Computed values

According to MACE-MPA-0 (machine-learned potential), rhombohedral Cd3In2O6 (R3m) has an elastic stiffness coefficient c44 of 23.72 GPa and a Voigt-Reuss-Hill Poisson ratio ν_VRH of 0.396.

According to PET-OMat-S (machine-learned potential), hexagonal CaYRh4Sn2 (P-6m2) has an elastic stiffness coefficient c44 of 32.61 GPa, a Voigt-Reuss-Hill Poisson ratio ν_VRH of 0.308, a longitudinal wave velocity of the polycrystalline aggregate of 4.051 km/s, a polycrystalline shear wave velocity of 2.134 km/s and a Debye temperature (elastic) of 260.9 K.

According to SevenNet-0 (machine-learned potential), tetragonal Zn2SnGeAs4 (I-4) has an elastic stiffness coefficient c44 of 18.73 GPa, a Voigt-Reuss-Hill Poisson ratio ν_VRH of 0.369, a longitudinal wave velocity of the polycrystalline aggregate of 3.726 km/s, a polycrystalline shear wave velocity of 1.698 km/s and a Debye temperature (elastic) of 195.2 K.

According to SevenNet-0 (machine-learned potential), rhombohedral K2O6IBr (R3m) has an elastic stiffness coefficient c44 of 7.62 GPa, an ω_max(Γ) of the simulation cell of 784.3 1/cm, a Voigt-Reuss-Hill Poisson ratio ν_VRH of 0.294, a longitudinal wave velocity of the polycrystalline aggregate of 2.997 km/s, a polycrystalline shear wave velocity of 1.618 km/s and a Debye temperature (elastic) of 201.9 K.